aqueous species NbO(C2H4NO2)(OH)3⁻, octahedral, singlet, ligand bound by 1 amine N and 1 carboxyl O; ligand, in any protonation state: glycinate
functional: B3LYP-D4/C-PCM with 12 explicit outer waters
mean bond length from Nb to the ligand's carboxyl O: 2.237 Å
mean bond length from Nb to the ligand's amine N: 2.330 Å
mean bond length from Nb to oxo: 1.772 Å
mean bond length from Nb to hydroxide: 1.985 Å
number of hydrogen bonds donated to the outer waters: 3
number of hydrogen bonds accepted from the outer waters: 6